Calculated properties

Al(CH3CH(CH2)CH3)(dmap) adsorbed on Al/Cu-terminated η2-CuAl(001) (axes b < c < a), dmap: 1-dimethylamino-2-propoxide by r²SCAN+rVV10//rev-vdW-DF2 (remark: the same calculation in rev-vdW-DF2 missed its lab check) → formation energy (against Al(s), CH4(g), H2O(g), NH3(g) and H2(g)) 4.53 eV
HCO adsorbed on Mo(110) precovered with 7.1 CO per nm², 1.12 nm² cell by RPBE//rev-vdW-DF2 (remark: the same calculation in rev-vdW-DF2 missed its lab check on clean surfaces; the layer rearranges into a higher form than its reference, and a lower one may exist) → formation energy (against CH4(g), H2O(g) and H2(g)) 1.76 eV, change in adsorption energy from the clean surface (positive if weaker) 0.80 eV
near-interfacial O_i defect in an a-HfO$_{2}$/a-In$_{2}$O$_{3}$ stack, 1.1 Å into the amorphous In2O3 from interface 2, bonded to 2 In + 1 O at charge +2, bonded to 1 Hf + 3 In at charge -2, Fermi level at the VBM of amorphous In2O3, against O2 molecules by DFT-r2SCAN (remark: one site in one model; its depth differs with its charge; not checked against measurements) → formation energy (charge +1) 0.61 eV
CH$_{2}$CH$_{2}$I* on Cl-precovered Ir(111), 7.8 Cl nm⁻², surface cell area 1.03 nm² by r²SCAN+rVV10//rev-vdW-DF2 (remark: the same calculation in rev-vdW-DF2 missed its lab check on clean surfaces; the search may have missed a lower arrangement of the layer) → formation energy (against CH4(g), HI(g) and H2(g)) 2.10 eV, change in adsorption energy from the clean surface (positive if weaker) 1.77 eV
interstitial H near the interfaces of the Si(001)/SiO$_{2}$/ZrO$_{2}$ stack, 0.3 Å into the amorphous SiO2 from interface 4, the lower (001) face of Si against SiO2, bonded to 1 O at charge +1, bonded to 1 Si at charge -1, Fermi level at the VBM of Si, against H2 molecules by DFT-HSE06 (remark: one site in one model; its depth differs with its charge; not checked against measurements) → formation energy (charge +1) 0.29 eV, formation energy (charge -1) 1.33 eV
an N vacancy near the interface of Si3N4 on GaN(1-100), 1.3 Å into the amorphous Si3N4 from interface 2, at a site bonded to 3 Si, Fermi level at the VBM of GaN, against N2 molecules by HISS (remark: one site in one model; not converged with the cell's size; not checked against measurements) → formation energy (charge +1) -0.83 eV, formation energy (charge -1) 7.82 eV
Al(dmap) adsorbed on Al-terminated Ni2Al3(10-11), dmap: 1-dimethylamino-2-propoxide by r²SCAN+rVV10//rev-vdW-DF2 (remark: the same calculation in rev-vdW-DF2 missed its lab check) → formation energy (against Al(s), CH4(g), H2O(g), NH3(g) and H2(g)) 2.71 eV
Ni(CH3NC(CH3)NCH2)(Me-amd) adsorbed on Ni/Si-terminated NiSi(010) (axes b < a < c), Me-amd: N,N'-dimethylacetamidinate by rev-vdW-DF2 (remark: this method missed its lab check; the surface itself rearranges) → formation energy (against Ni(s), CH4(g), NH3(g) and H2(g)) 5.57 eV
CCHCHCC adsorbed on the mixed aluminum/cobalt-terminated (110) face of CoAl already carrying 13.2 aluminum adatoms per square nanometer, surface cell area 0.91 nm² by optB88-vdW//rev-vdW-DF2 (remark: the same calculation in rev-vdW-DF2 missed its lab check on clean surfaces) → formation energy (against CH4(g) and H2(g)) 6.44 eV
interface-adjacent O vacancy for o-HfO$_{2}$(100) on a-Al$_{2}$O$_{3}$, 5.9 Å into the orthorhombic HfO2 from interface 1, at a site bonded to 3 Hf, Fermi level at the VBM of orthorhombic HfO2, against O2 molecules by HISS (remark: one site in one model; the defect moves or rebonds away from this site; not checked against measurements) → formation energy (charge +2) -3.85 eV
AlH(CH$_{3}$) surface species on the mixed Al–Ni termination of NiAl(110) with cyclopentadienyl (Cp) preadsorbed at an areal density of 2.4 nm⁻², surface cell area 1.64 nm² by optB88-vdW//rev-vdW-DF2 (remark: the same calculation in rev-vdW-DF2 missed its lab check on clean surfaces; the search may have missed a lower arrangement of the layer) → formation energy (against Al(s) and CH4(g)) -0.57 eV
AlH(acac) adsorbed on Al/Ru-terminated RuAl(110), acac: acetylacetonate by rev-vdW-DF2 (remark: this method missed its lab check) → formation energy (against Al(s), CH4(g), H2O(g) and H2(g)) 1.21 eV